First-principles data

Task: estimate the PET-OMat-S (machine-learned potential) result for CoFeN2 (space group P-4m2, #115).
Answer: volume 9.5 Å³/atom

Task: estimate the optB86b-vdW result for the (11-20) surface of TiS (space group P63/mmc) (14.4 Å film).
Answer: density of states within about 0.2 eV of the Fermi level 0.795 states/eV per atom

Q: What does r²SCAN give for the (1 1 0) Ir4PdSc5 surface (space group P4/mmm, #123) (4.5 Å thick)?
A: The work function is 3.78 eV.

Task: estimate the BEEF-vdW result for the neutral palladium vacancy (10-fold site) in As4Co2Pd2Ti3 (space group Pm, #6) (simulation box of 33 atoms).
Answer: density of states within about 0.4 eV of the Fermi level 0.706 states/eV per atom

Task: estimate the PBEsol result for a neutral indium-on-iridium antisite (4-fold site) in In2Ir2Sr (space group P4/nmm, #129) (supercell size: 30 atoms, reference: pure elements).
Answer: formation energy -0.19 eV

Task: estimate the PBEsol result for the (1 1 0) Hf4N5Ti surface (space group I4/m, #87) (5.0 Å thick).
Answer: work function 2.92 eV

Q: What does PBEsol give for a neutral Ni interstitial in Ni4Ag3In3 (space group P-3m1) (30-atom cell, from the pure elements)?
A: The formation energy is -0.38 eV.

Q: What does r²SCAN+rVV10+SOC give for indium on the calcium site in CaCu2O3 (space group Pmmn, #59) (1 in every 8 substituted)?
A: The density of states within about 0.4 eV of the Fermi level is 0.313 states/eV per atom.

Q: What does PBEsol give for Ba2Ga4In3Zn (space group P-4m2, #115)?
A: The density of states within about 0.4 eV of the Fermi level is 0.317 states/eV per atom.

Task: estimate the r²SCAN+D3(BJ) result for Ca2Ti2SO5 (space group Fmm2) (remark: doubtful: it includes the strain energy of another functional's geometry).
Answer: energy of mixing from CaTiO3 and CaTiS3 in the I4/mcm structure 23.08 meV/atom

Q: What does r²SCAN give for boron on the carbon site (next to 2 Hf, 3 Ta and 1 V) in C4HfTa4V (space group P2/m, #10) (1 in every 16 substituted)?
A: The density of states within about 0.4 eV of the Fermi level is 0.298 states/eV per atom.

Task: estimate the HISS result for a neutral magnesium-on-zinc antisite in AlMg6Zn (space group P3m1, #156) (simulation box of 72 atoms).
Answer: density of states within about 0.4 eV of the Fermi level 0.332 states/eV per atom